{"formula": "4H-carborundum", "case": "pair made of scandium substituting for silicon and oxygen substituting for carbon (Sc_Si–O_C), 4H polytype, charge 0, spin 1/2, on the hexagonal site of C and the quasi-cubic site of Si, about C1 symmetry", "xc": "DD-PBE0 on HSE06 geometries", "net spin on all the C atoms [electrons]": 0.21, "net spin on all the O atoms [electrons]": 0.10, "net spin on all the Sc atoms [electrons]": 0.10, "net spin on all the Si atoms [electrons]": 0.60}
{"formula": "diamond (carbon)", "case": "substitutional niobium (Nb_C), charge 0, spin 1/2, about D2d symmetry", "xc": "r2SCAN on HSE06 geometries", "net spin on all the C atoms [electrons]": 0.35, "net spin on all the Nb atoms [electrons]": 0.65}